First-principles data

[HSE] K2PtF6 (space group P-3m1): calculated Eg = 4.86 eV
[r²SCAN] OsGa2Ge (space group P42/mnm): formation enthalpy = -0.03 eV per atom
[HSE] CsClF4 (space group C2/m): net spin moment = 0.00 μB/atom
[r2SCAN+rVV10, harmonic] TlYTe2 (space group R3m), element: Tl: lowest zone-center optical phonon frequency (dispersion-corrected r2SCAN, negative if imaginary) = 46 cm^-1, largest vibrational wavenumber at the Brillouin-zone centre (r2SCAN, LO shift omitted) = 178 cm^-1, softest cell-doubling zone-boundary phonon in r2SCAN (imaginary frequencies given as negative) = 29 cm^-1, largest-magnitude imaginary frequency in the r2SCAN phonon spectrum (shown as negative, 0 if none) = 0 cm^-1, upper limit of the r2SCAN phonon spectrum = 198 cm^-1, average phonon frequency (r2SCAN) = 89 cm^-1
[GGA-PBEsol] Y4H5 (space group P-42m): PBEsol (∂P/∂T)_V at 300 K = 1.33 MPa/K, absolute value of the mean linear thermal expansion coefficient at 300 K (PBEsol) = 6.9 ppm/K
[HSE] Li2CuVS4 (space group P-42m): calculated Eg (direct) = 2.64 eV
[r²SCAN] BaRe2O8 (space group R-3): volume = 24.0 Å^3/atom
[r2SCAN+rVV10] LaAlBr (space group P-3m1): net spin moment = 0.00 μB/atom
[HSE] LiNbWO6 (space group P-421m): calculated Eg = 3.91 eV
[r2SCAN+rVV10] K2SnI6 (space group I4/m): volume = 40.4 Å^3/atom
[a fit to the RPA's screening (on r2SCAN's bands)] Na3Ga3S4 (space group C2/m): inverse screening radius = 1.16 Å⁻¹
[derived from perturbation theory for the dielectric response (r2SCAN)] PdHfTe2 (space group P3m1): maximum refractive index n over all polarization directions = 3.55, average Born effective charge of Pd = -1.49 e
[GGA-PBEsol] Hf2TaTc2Ir (space group P4/mmm): resistivity of a square wire of width 8 nm at 300 K = 25.4 μΩ·cm
[r2SCAN+rVV10] Na5PS4I2 (space group Amm2): volume = 26.7 Å^3/atom
[GGA-PBEsol] PbF3 (space group R-3): phonon frequency ω of the strongest Raman-active mode with ω > 50 cm⁻¹ = 475 cm^-1, differential Raman cross-section per unit volume of the most intense peak above 50 cm⁻¹ = 12246.3 10⁻⁹ per cm and steradian, total Raman scattering efficiency above 50 cm⁻¹ (excluding LO modes) = 15096.4 10⁻⁹ per cm and steradian, area of the strongest Raman peak normalized to the total area above 50 cm⁻¹ (LO phonons omitted) = 81 %, maximum phonon frequency ω_max at the Gamma point (no NAC) = 475 cm^-1
[GGA-PBE] YNi2 (space group I4/mmm): calculated Eg = 0.00 eV
[a learned potential, Reuss's bound at 300 K, on a structure that the potential relaxed and DFT didn't] ScCu2 (space group Imma): MLIP-predicted bulk modulus (Reuss average) at 300 K = 97.5 GPa
[r2SCAN+rVV10 with independent particles and HSE06's gap, where absorption reaches 1 per μm] InOF (space group Pmn21) (remark: by direct transitions alone, 0.14 eV above the indirect gap): optical absorption edge taken at α = 1 μm⁻¹ = 3.11 eV
[GGA-PBEsol] LaSiH (space group Cmcm): room-temperature resistivity = 22.5 μΩ·cm
[r²SCAN] BaSi2As2Te2 (space group Cccm): volume = 32.1 Å^3/atom
[r2SCAN+D4] BiBr3 (space group Cmcm): minimum energy spacing between the highest and second-highest valence bands near the band edge = 0.00 eV, hole effective mass in the lightest direction = 0.21 mₑ, hole effective mass in the heaviest direction = 44.03 mₑ, separation ΔE between the top valence band and the next lower band at the hole band edge = 0.02 eV, mean in-plane effective mass of holes mh* = 0.25 mₑ
[r2SCAN+rVV10] PbCN2 (space group C2/m): average electron effective mass = 0.64 mₑ
[r2SCAN+rVV10] double perovskite Cs2AgAsBr6: formation enthalpy = -1.16 eV per atom
[r²SCAN] cubic Rb2MnF6: formation enthalpy = -3.01 eV per atom
[r²SCAN] HfBe5 (space group P6/mmm): crystal density = 6.11 g/cc, decomposition energy (negative if stable) = -19 meV atom⁻¹, crystal binding energy relative to isolated atoms = 4.48 eV per atom, DOS at the Fermi level = 0.25 per eV per atom; vs measured: density = 6.006 g/cm³ (X-ray density)
[r²SCAN] FeTeS (space group P213): formation enthalpy = -0.19 eV per atom
[r2SCANh] WOBr3 (space group C2): calculated Eg (direct) = 1.38 eV, crystal density = 5.41 g/cc; vs measured: WOBr3 (phase not stated): density = 5.87 g/cm³
[HSE] Sr4N2HBr (space group R-3m): calculated Eg = 2.94 eV
[a sum over the Fermi surface (r2SCAN on LDA's structure, without spin-orbit coupling)] Nb3AsTeI5 (space group Pm): resistivity times electron mean free path along the axis where the product is largest = 275.3 10⁻¹⁶ Ω m², signed spin polarisation of the current (majority +, minority −) = 0.0 %
[derived from HSE06 and from r2SCAN's bands fitted to HSE06's (with spin-orbit coupling)] CsCu3O2 (space group P-3m1), temperature: 300, bands: hse06, carriers: holes, doping: 19: calculated band gap including spin-orbit coupling = 2.84 eV
[r²SCAN] ThSiS (space group Imm2): crystal density = 7.33 g/cc, crystal binding energy relative to isolated atoms = 6.03 eV per atom, DOS at the Fermi level = 0.093 per eV per atom; vs measured: ThSiS (tetragonal, P4/nmm): density = 7.37 g/cm³ (powder, experimental density)
[a learned potential, quasi-harmonic to first order, on a structure that the potential relaxed and DFT didn't] Zr3Nb2Sn4 (space group P63/mcm): average linear thermal expansion coefficient at 300 K (machine-learning potential) = 8.7 ppm/K, mean linear thermal expansion coefficient from 300 to 1000 K predicted by a machine-learning potential = 9.0 ppm/K, Grüneisen parameter γ at 300 K (MLIP) = 1.75, αV KT (300 K, ML potential) = 3.33 MPa/K, lattice thermal expansion coefficient (1/a)(da/dT) at 300 K with an ML potential = 9.2 ppm/K, MLIP-predicted axial thermal expansion coefficient αb at 300 K = 9.2 ppm/K